First-principles data

Formula  Symmetry  Case  Functional  Result
calcium lead sulfide (CaPbS2)  R-3m  -  SevenNet-0 (machine-learned potential)  bulk modulus B 54 GPa
high quartz (SiO2)  -  (10-10) in-plane biaxial strain of +0.75%  non-SCC DFTB (tight binding)  energy difference ΔE with respect to the unstrained lattice 0.987 meV per atom; average of the two in-plane principal stresses (tension taken as positive) 1.628 GPa